DFT results

* TaO2F (P4/mmm): r2SCAN (remark: without LO-TO splitting) highest-frequency Γ mode without LO–TO splitting 530 cm⁻¹
* CuZrSi (No. 194), wavelength: 633, thickness: 10: PBEsol, for the best-conducting or the mean polarisation (remark: above a zero of ε1 at 1.36 eV that is too damped to count) lowest plasmon resonance energy (max-conductivity or avg. polarization) 16.23 eV
* Sn5Al4Li9 (No. 164): r²SCAN, for the best-conducting or the mean polarisation (remark: above a zero of ε1 at 0.86 eV that is too damped to count) lowest plasmon resonance energy (max-conductivity or avg. polarization) 13.10 eV
* MoCd2MgO6 (No. 146): an independent-particle absorption spectrum (r²SCAN, shifted to HSE06's gap) birefringence (λ = 589 nm) 0.044, refractive index at a wavelength of 589 nm 2.47, computed absorption onset relative to the band gap 0.24 eV